Computed values

Crystal	Symmetry	Theory	Shear modulus [GPa]	Young's modulus [GPa]
Sc2ZrTe4	P21/m	r2SCAN+rVV10	33	81
lithium nickel vanadium oxide LiNiVO$_{4}$	Imma	r2SCAN+U	72	183
NaCaHO	P2$_{1}$/m	r2SCAN+rVV10	44	105
Nd$_{6}$Dy$_{9}$H$_{4}$O$_{15}$F$_{11}$	Cm	DFT (r2SCAN)	67	174
NiOs$_{9}$Cu$_{6}$Zn$_{2}$H$_{2}$	P3m1	DFT (r2SCAN)	117	302
scandium silicide Sc$_{2}$Si	Pnma	DFT (r2SCAN)	49	122
Mg4Ir7Ge6	Im-3m	DFT (r2SCAN)	83	216
AuGeP	R3m	DFT (r2SCAN)	37	96
KNa3GeNb2TeO12	R3	DFT (r2SCAN)	42	108
Ti$_{2}$Ni$_{4}$Pd$_{5}$Al intermetallic	P4/mmm	DFT (LDA)	100	262
strontium beryllium silicide Sr$_{2}$BeSi	R3m	DFT (r2SCAN)	19	47
Ta2NiAl3	R-3m	DFT (r2SCAN)	133	321
lithium barium gallium oxide LiBa$_{2}$GaO$_{4}$	P3$_{2}$21	DFT (r2SCAN)	37	95
Sc4ZrN5	P63/mmc	DFT (r2SCAN)	166	398
Na$_{3}$GeTeSe$_{2}$	P2$_{1}$/c	r2SCAN+rVV10	13	34
Mg4HfO6	C2	DFT (r2SCAN)	100	243
hafnium cadmium nitride Hf$_{3}$Cd$_{2}$N$_{2}$	R$\bar{3}$m	DFT (r2SCAN)	70	179
Ac4Be3O9	I213	DFT (r2SCAN)	29	79
tantalum silver nitride Ta$_{12}$Ag$_{6}$N$_{5}$	C2/m	DFT-PBEsol	81	214
LiAlO2	Pna21	DFT (r2SCAN)	63	156
scandium indium selenide ScInSe$_{2}$	P6$_{3}$/mmc	DFT (r2SCAN)	27	67
Ca2Ag2InV3O12	Cc	DFT (r2SCAN)	23	63
Ti$_{6}$GaC$_{5}$Sb	P3m1	DFT-PBEsol	122	300
NiAuPb3	P21/m	DFT (r2SCAN)	16	45